Calculated properties

When holes in Mg2PdO4 (space group Cmmm) is calculated with HSE06 + SOC, the max. power factor/τ (T = 300 K) is 7.1 ×10¹⁰ W/(m K² s), the max. power factor/τ (T = 600 K) is 28 ×10¹⁰ W/(m K² s) and the max. power factor/τ (T = 900 K) is 42 ×10¹⁰ W/(m K² s).